Task: estimate the RPBE//rev-vdW-DF2 result for the reaction Mo(NH)I3* → Mo(NH)I2* + I* on Mo/N-terminated β-Mo2N(001) (remark: this method puts whole depositions too far uphill; the program warned about an electronic state).
Answer: reaction energy with each species adsorbed separately -0.51 eV

Task: estimate the rev-vdW-DF2 result for the surface reaction cyclo[C(CH₂CH₃)CH₂CH₂CH₂CH](ads) → cyclo[C(CH₂CH₃)CH₂CH₂CHCH](ads) + H(ads) on Ru(101̄1) (remark: not checked against measurements).
Answer: reaction energy with each species adsorbed separately -0.67 eV

Task: estimate the r2SCAN+rVV10//rev-vdW-DF2 result for *IrH(PF₃)₂ → *Ir(PF₃)₂ + *H on the Al/Ir-terminated IrAl(110) facet (remark: this method puts whole depositions too far uphill).
Answer: reaction energy with each species adsorbed separately -0.36 eV

Task: estimate the r2SCAN+rVV10 result for the reaction [C4H9S]* + HfCl4 → Cl* + [C4H9S]HfCl3 at a full inhibitor layer of butanethiol (bound by BuSH + OH* → C4H9S* + H2O; 5.2 per nm²), less one molecule per cell, on a-InGaZnO₄ with a surface OH coverage of 6.9 per nm² (surface cell area 1.16 nm²) (remark: not checked against measurements; in the adsorbed product the ligand only bridges to the surface; one patch of a glass that a learned potential made; the slab has a lower form).
Answer: energy change of reaction from isolated reactants to adsorbed products -0.72 eV

Task: estimate the r2SCAN+rVV10//rev-vdW-DF2 result for the reaction PF2O* → PFO* + F* on Ir(111) (remark: not checked against measurements).
Answer: reaction energy with each species adsorbed separately 0.71 eV

Q: What does r2SCAN+rVV10//rev-vdW-DF2 give for the MoOF₄ + Si → MoOF₃ + SiF reaction with all species adsorbed on Mo(110) (remark: this method puts whole depositions too far uphill)?
A: The reaction energy with each species adsorbed separately is -0.73 eV.

Q: What does r2SCAN+rVV10 give for the reaction H2O(g) → OH* + H* (dissociative adsorption; OH goes to the Al atom and H to the N atom) at two top atoms that surface each other across a trough (bare Al and bare N) on clean AlN(10-10) (1.23 nm² cell) (remark: not checked against measurements)?
A: The reaction energy relative to the separated reactants is -2.86 eV.

Q: What does rev-vdW-DF2//r2SCAN+rVV10 give for the reaction hexyne → C6H10* (in which its C bonds to the surface's O; hexyne = 3-hexyne) on amorphous MoO3 with 4.1 OH per nm² (a model of molybdenum's native oxide) (1.46 nm² cell) (remark: not checked against measurements; one patch of a glass that a learned potential made; the path was followed in a higher electronic state)?
A: The energy change of reaction from isolated reactants to adsorbed products is -1.60 eV.

Q: What does RPBE//rev-vdW-DF2 give for the reaction Al(C₂H₅)₂Cl* → Al(C₂H₅)Cl* + C₂H₅* on Al-terminated γ-TiAl(110) (remark: this method puts whole depositions too far uphill)?
A: The reaction energy with each species adsorbed separately is -0.21 eV.

Q: What does r2SCAN+rVV10 give for the reaction O-SiMe2(NMe2)* + OH → O-SiMe2(OH)* + NMe2 (ligand's substitution by a radical; following O-H* + SiMe2(NMe2)2 → O-SiMe2(NMe2)* + HNMe2; the grafted Si is bonded to one O of the surface) on α-cristobalite SiO₂(101) with 4.9 Q3 silanols (single Si-OH) per nm² (1.63 nm² supercell) (remark: not checked against measurements)?
A: The energy of the separated products relative to the separated reactants is -1.61 eV.

Q: What does rev-vdW-DF2 give for the reaction Cu(CH3CH(CH2)NC(CH3)NCH(CH3)CH3)* → Cu* + CH3CH(CH2)NC(CH3)NCH(CH3)CH3* on Al-terminated θ-CuAl2(001) (remark: this method puts whole depositions too far uphill; the surface itself rearranges)?
A: The reaction energy with each species adsorbed separately is -0.08 eV.

Task: estimate the rev-vdW-DF2 result for the reaction H2* → 2 H* on Si-terminated tetragonal MoSi2(112) precovered with 16.9 Si per nm² (supercell area of 1.24 nm²) (remark: not checked against measurements; the surface itself rearranges; the layer rearranges into a lower form than its reference; the layer has a lower arrangement that the search missed).
Answer: reaction energy with each species adsorbed separately -1.32 eV

Task: estimate the r2SCAN+rVV10//rev-vdW-DF2 result for the dissociation step *CHCHC(O)CHCCHC → *CCHCCHCO + *C₂H₂ on the (111) facet of Ni (remark: not checked against measurements).
Answer: reaction energy with each species adsorbed separately -0.30 eV

Task: estimate the r2SCAN on r2SCAN+rVV10 geometries result for the reaction Si-N + H2O → Si-OH + H-N of one molecule with one Si-N bond in amorphous silicon nitride with excess silicon and 13 at.% incorporated H (SiN:H, simulated as Si₅₂N₅₆H₁₆) (one representative bond, d(Si–N) = 1.71 Å, forming ∠Si–N–Si = 105° and 117°, attacked Si bound to 4 N, leaving N to 3 Si) (remark: the same calculation in r2SCAN+rVV10 missed its lab check on reaction energies; the glass is a bond-switching model; other bonds change too; the attacked bond doesn't fully break).
Answer: product-state energy with the free molecule plus empty glass as the zero of energy (negative = more stable) 0.46 eV

Q: What does rev-vdW-DF2 give for dissociation of adsorbed SiH₃Br into SiH₃* and Br* on Si-terminated NbSi₂(101̄2) (remark: not checked against measurements)?
A: The reaction energy with each species adsorbed separately is -0.74 eV.

Q: What does r2SCAN+rVV10 give for the reaction [C4H10O3P]H* + Ru(EtCp)2 → [C4H10O3P]Ru(EtCp)* + EtCpH (Ru(EtCp)2 = bis(ethylcyclopentadienyl)ruthenium) at a full inhibitor layer of butylphosphonic acid (bound by BuPO3H2 + OH* → PC4H10O3* + H2O; 3.3 per nm²) on a-HfO₂ with a surface OH coverage of 6.7 per nm² (surface cell area 1.19 nm²) (remark: not checked against measurements; one patch of a glass that a learned potential made)?
A: The energy change of reaction from isolated reactants to adsorbed products is 0.88 eV and the reaction energy between isolated reactants and isolated products is 1.79 eV.

Task: estimate the optB88-vdW//rev-vdW-DF2 result for SiF₃CH₃* → CH₃* + SiF₃* on Si-terminated TaSi₂(101̄2) (remark: not checked against measurements).
Answer: reaction energy with each species adsorbed separately -0.15 eV

Q: What does r2SCAN+rVV10 give for the reaction [CHO2]* + Hf(NMe2)4 → NMe2* + [CHO2]Hf(NMe2)3* (Hf(NMe2)4 = tetrakis(dimethylamido)hafnium) at a full inhibitor layer of HCOOH (bound by HCOOH → CHO2* + ½ H2; 6.7 per nm²) on clean Cu(111) surface (surface cell area 1.48 nm²) (remark: not checked against measurements; other bonds change too)?
A: The energy change of reaction from isolated reactants to adsorbed products is -1.24 eV.

Q: What does r2SCAN+rVV10//rev-vdW-DF2 give for CH₃CH₂CHCH(ads) → CH₃CHCHCH(ads) + H(ads) on Si-terminated PtSi(011) (axes b < a < c) (remark: not checked against measurements)?
A: The reaction energy with each species adsorbed separately is -0.91 eV.

Task: estimate the r2SCAN+rVV10//rev-vdW-DF2 result for the reaction cyclo[CCCH2CH2CHCHCHCH2]* → cyclo[CCCH2CH2CCHCHCH2]* + H* on Rh(211) (remark: not checked against measurements; the slab's lower magnetic state isn't used).
Answer: reaction energy with each species adsorbed separately 0.26 eV

Task: estimate the optB88-vdW//rev-vdW-DF2 result for IrCl(CO)₂(ads) → Ir(CO)₂(ads) + Cl(ads) on Si-terminated IrSi(011) (axes b < a < c) (remark: this method puts whole depositions too far uphill).
Answer: reaction energy with each species adsorbed separately -0.77 eV

Task: estimate the r2SCAN+rVV10//rev-vdW-DF2 result for SiF₂CH₃* dissociation to CH₃* + SiF₂* over the Ru/Si-terminated CsCl-type RuSi(110) slab (remark: not checked against measurements).
Answer: reaction energy with each species adsorbed separately 0.65 eV

Q: What does RPBE//rev-vdW-DF2 give for the reaction Ti(NH3)Cl2* → TiCl2* + NH3* on N/Ti-terminated TiN(100) (remark: this method puts whole depositions too far uphill)?
A: The reaction energy with each species adsorbed separately is 0.16 eV.

Task: estimate the r2SCAN+rVV10//rev-vdW-DF2 result for H loss from SiH₂F* to give SiHF* and H* on Si-terminated C49-TiSi₂(021) (a axis shortest, b axis longest) (remark: not checked against measurements).
Answer: reaction energy with each species adsorbed separately -0.25 eV

Q: What does RPBE//rev-vdW-DF2 give for the elementary step CH₃NH* + * → CH₂NH* + H* on tetragonal WSi₂(112) with Si termination (remark: not checked against measurements)?
A: The reaction energy with each species adsorbed separately is 0.39 eV.

Task: estimate the RPBE//rev-vdW-DF2 result for the reaction CNH* → NH* + C* on N-terminated ε-TaN(10-11) (remark: not checked against measurements).
Answer: reaction energy with each species adsorbed separately -0.64 eV

Q: What does RPBE//r2SCAN+rVV10 give for the reaction SiH2Cl2(g) → SiHCl2* + H* (dissociative adsorption) at facing atoms of two dimer rows (bare Si and bare Si) on clean Si(001) 2×1 (2.36 nm² supercell) (remark: not checked against measurements; a state with two lone dangling bonds may have a lower, spin-polarized form)?
A: The reaction energy relative to the separated reactants is -1.24 eV.

Q: What does PBE0-D3(BJ) on r2SCAN+rVV10 geometries give for the reaction B-N + H2O → B-OH + H-N of one molecule with one B-N bond in amorphous SiBCN network in which 8% of the atoms are hydrogen (simulation cell Si₂₈B₂₄N₅₄C₈H₁₀) (arithmetic mean across 3 typical bonds) (remark: the same calculation in r2SCAN+rVV10 missed its lab check on reaction energies; the glass is a bond-switching model; this glass's gap and easiest reactions may be those of defects; many such bonds gave no path; at some sites the attacked bond doesn't fully break)?
A: The product-state energy with the free molecule plus empty glass as the zero of energy (negative = more stable) is -0.35 eV.

Q: What does r2SCAN on r2SCAN+rVV10 geometries give for the reaction Si-Si + H2 → Si-H + H-Si of one molecule with one Si-Si bond in hydrogenated a-SiC containing 42 atom % H (Si₄₀C₄₄H₆₀ supercell) (at one representative 2.41 Å bond, attacked Si coordinated to 3 C and 1 Si, leaving Si coordinated to 3 C and 1 Si at 100°, 104° and 118° to that bond) (remark: the same calculation in r2SCAN+rVV10 missed its lab check on reaction energies; the glass is a bond-switching model)?
A: The product-state energy with the free molecule plus empty glass as the zero of energy (negative = more stable) is 0.33 eV.

Task: estimate the r2SCAN+rVV10//rev-vdW-DF2 result for dissociation of adsorbed Al(C₂H₅)₂Cl into Al(C₂H₅)₂* and Cl* on Al-terminated RuAl(100) (remark: this method puts whole depositions too far uphill).
Answer: reaction energy with each species adsorbed separately 0.68 eV

Q: What does optB88-vdW//rev-vdW-DF2 give for the reaction CH3N(CH2)CH3* → CH3N(CH)CH3* + H* on W(110) (remark: not checked against measurements)?
A: The reaction energy with each species adsorbed separately is -0.43 eV.

Task: estimate the r2SCAN+rVV10//rev-vdW-DF2 result for the reaction Al(C2H5)(Cp)* → Al(C2H5)* + (Cp)* on Al-terminated Al3Ti(110) (remark: this method puts whole depositions too far uphill).
Answer: reaction energy with each species adsorbed separately -0.04 eV